First-principles data

A neutral Al atom on In's site in clean InP(111)A-2×2 (1.80 nm² cell) was studied in rev-vdW-DF2//r2SCAN+rVV10 (remark: r2SCAN+rVV10 missed its lab check), where its surface-layer segregation energy relative to the fifth atomic layer (negative if favorable) equals 0.39 eV and its relative energy of the impurity in the third vs. the fifth atomic layer (negative if the third is more stable) equals -0.01 eV.